DFT results

HfGeO4 (Pc) by MACE-MPA-0+D3(BJ) (machine-learned potential) -> bulk elastic modulus 191 GPa; vs measured: HfGeO4 (I41/a): bulk modulus 242 GPa